When Ga₂BSbAs₂(11-20) surface [P3m1, #156] (7.8 Å thick film) is calculated with HSEsol, the electron affinity is 4.0 eV.

We ran r2SCAN on the (10-10) surface of wurtzite ZnO [P63mc] (5.7 Å film) (remark: doubtful: it includes the strain energy of another functional's geometry) and found that its surface energy is 1.0 J/m².

We ran RPBE on ordered In₀.₂₅Al₀.₇₅(0001) surface [P6₃/mmc, #194] (12.8 Å thick film) (remark: doubtful: it includes the strain energy of another functional's geometry) and found that its surface energy is 0.4 J/m².

We ran PBEsol on InI(001) surface [Cmcm, #63] (9.4 Å thick film) and found that its ionization potential is 5.2 eV.

When a (111)-oriented surface of cubic diamond (C) (H-passivated thin film, t = 10.3 Å) is calculated with r2SCAN, the electron affinity is 0.4 eV.

When Fe at the W position (site 2 of 3) in ordered W₀.₇₅Mo₀.₂₅S₂ [Pmm2, #25] (sublattice concentration 1/6) is calculated with PBEsol, the net spin moment of the cell is 2 μB and the largest spin moment on one atom is 1.954 μB.

When a neutral vacancy on the La sublattice (15-fold site) in Sn₃La₅ [P6₃/mcm, #193] (supercell of 32 atoms, under lanthanum-rich conditions) is calculated with r2SCAN, the formation energy is 2.5 eV.

We ran PBE on PbSrF₄(11-20) surface [R-3m, #166] (8.3 Å thick film) and found that its ionization potential is 6.0 eV.